First-principles data

Crystal	Space group	System	Functional	Remark	Result	experiment
GaFeCl6	No. 146	-	LDA	doubtful: it includes the strain energy of another functional's geometry	formation energy from the elements -1.10 eV per atom	-
Sn6CuAu5	No. 148	-	PET-OMAD-S (machine-learned potential)	-	atomic volume 21.8 Å3/atom	-
4H-SiC	-	-	PBEsol	-	a-axis length 3.083 angstrom; cell parameter along the c axis 10.09 angstrom	a = 3.073, c = 10.05 Å (4H)
SnInAg2	-	(010) film, about 10 Å thick (on the ordered crystal's own axes)	PBEsol	-	a-axis length 5.733 angstrom; b lattice parameter 6.087 angstrom; average nearest-neighbor distance 2.866 angstrom; vertical distance between the top and bottom atoms 7.839 angstrom	-
Ni3Ti3O8	No. 166	-	PBEsol	doubtful	mean density of states in a window of roughly ±0.4 eV centred on EF 0.463 states/eV per atom; spin polarization near EF -84.32 %; largest local magnetic moment (spin contribution) 1.332 μ_B	-
zircon (ZrSiO4)	-	(110) surface plane, 9.3 Å film	PBE	doubtful: it includes the strain energy of another functional's geometry	γ_surf 1.04 J/m²	-
ferroelectric orthorhombic ZrO2 (010) surface	-	15.3 Å film	HSE06@PBE	-	VBM depth below vacuum 8.19 eV	-
CoMnB2 (100) surface	No. 31	4.5 Å film	PBEsol	-	WF 5.12 eV	-
alpha-Ge3N4	-	C(N) center (site 3 of 4), 1 in 16	MACE-MPA-0 (machine-learned potential)	-	ΔE_sub 2.25 eV	-
MoTaSe4	No. 187	V(Se) (q = 0) center (next to 3 Ta), 24-atom cell	r2SCAN+D3(BJ)	doubtful: the average over energy may be far from the value at the Fermi level itself, and can even change the other way	mean density of states in a window of roughly ±0.4 eV centred on EF 0.308 states/eV per atom	-
NiPtCo (110) surface	No. 107	7.4 Å film	r²SCAN	-	net magnetization 1.03 μ_B/atom	-
ordered Mg0.5Cd0.5Te (110) surface	No. 122	9.1 Å film	LDA	-	E_vac − E_CBM 3.90 eV	-
CdNi2O4	No. 88	Al(Cd) center, 1 in 4	r²SCAN	-	mean density of states in a window of roughly ±0.4 eV centred on EF 0.291 states/eV per atom; spin polarization near EF 99.83 %; cell spin magnetic moment 9 μ_B; largest local magnetic moment (spin contribution) 1.044 μ_B	-
Li3Bi	P63/mmc	(0001) surface, 12.8 Å film	PBE+D3(BJ)	-	VBM depth below vacuum 2.73 eV	Li3Bi (Fm-3m): ionisation energy 3.6 eV (photoemissive threshold)
LiC	No. 71	V(Li) (q = 0) center, 32-atom cell, Li-rich	PBE	-	defect formation enthalpy ΔHf 4.18 eV	-
ordered Ge1.5Si1.5C	No. 160	Ga(Si) center (next to 3 C and 1 Si), 1 in 12	PW91	-	mean density of states in a window of roughly ±0.4 eV centred on EF 0.083 states/eV per atom	-
ordered Sn0.2Si0.8C	No. 8	-	GFN1-xTB (tight binding)	-	atomic volume 11.7 Å3/atom	-
Au2Ge	No. 141	-	SevenNet-l3i5 (machine-learned potential)	doubtful	atomic volume 20.1 Å3/atom	-
NiRuGe2 (100) surface	No. 4	4.8 Å film	PBEsol	doubtful: it includes the strain energy of another functional's geometry	γ_surf 1.64 J/m²	-
Ga3AsSb2	No. 156	Sn(Sb) center (site 1 of 2), under +3% of biaxial strain in the (0001) plane ({111} on the underlying cubic axes), 1 in 8	LDA	-	a-axis length 4.308 angstrom; cell parameter along the c axis 10.13 angstrom; average of the 4 shortest interatomic distances from the doping site 2.600 angstrom; relative change in volume per atom 0.293 %	-
Ta2CN (100) surface	No. 44	7.4 Å film	PBEsol	-	WF 4.41 eV	-
C15 Fe2Lu	-	Ni(Fe) center, 1 in 16	PBE	-	mean density of states in a window of roughly ±0.4 eV centred on EF 0.922 states/eV per atom; spin polarization near EF -18.53 %; cell spin magnetic moment 25.41 μ_B; largest local magnetic moment (spin contribution) 1.957 μ_B	-
In2AlAs3	P3m1	(11-20) surface, 6.3 Å film	HSE06@PBE	-	VBM depth below vacuum 5.43 eV	-
Ga2InAs3	No. 4	Ge(Ga) center (site 1 of 2), 1 in 8	PET-OMat-S (machine-learned potential)	-	ΔE_sub 0.93 eV	-
EuMg2Bi2	P-3m1	(0001) surface, 7.6 Å film	PBEsol	-	mean density of states in a window of roughly ±0.2 eV centred on EF 1.019 states/eV per atom; spin polarization near EF 98.12 %; largest local magnetic moment (spin contribution) 6.633 μ_B	-
B1 ScN (001) surface	-	18.0 Å film	LDA	-	WF 3.89 eV	-
In5GaAs6	Amm2	neutral In vacancy (next to 6 As, 1 Ga and 1 In), 24-atom cell	r²SCAN	-	mean density of states in a window of roughly ±0.4 eV centred on EF 0.313 states/eV per atom	-
Ni2H (11-20) surface	No. 166	5.1 Å film	PBE	-	WF 4.58 eV	-
wurtzite MgTe	P63mc	(11-20) surface, 11.5 Å film	r²SCAN	-	VBM depth below vacuum 6.14 eV	-
BiSeCl	Pnma	(010) surface, 8.3 Å film	HSE06@PBE	-	E_vac − E_CBM 3.64 eV	-
NaCl-type CdSe (001) surface	-	17.0 Å film	PBE+D3(BJ)	doubtful	mean density of states in a window of roughly ±0.2 eV centred on EF 0.177 states/eV per atom	-
ordered LiI0.875Br0.125	No. 69	close pair	PBEsol	-	shortest Br–Br distance 4.085 angstrom	-